| compound | system | theory | remark | ETS − E(separated reactants) [eV] | activation barrier from the adsorbed state [eV] |
|---|---|---|---|---|---|
| clean tungsten (110) surface | reaction [CH2O]* + Mo(PhEt)2 → [CH2O]Mo(PhEt)* + PhEt (Mo(PhEt)2 = bis(ethylbenzene)molybdenum) at a full inhibitor layer of trimethoxy(propyl)silane (bound by Si(nPr)(OMe)3 → SiC5H13O2* + CH2O* + ½ H2; 2.0 per nm²), 1.48 nm² of surface per supercell | optB88-vdW//r²SCAN+rVV10 | not checked against measurements; from a constrained structure, not a true saddle; the true top may be higher | 1.28 | 2.36 |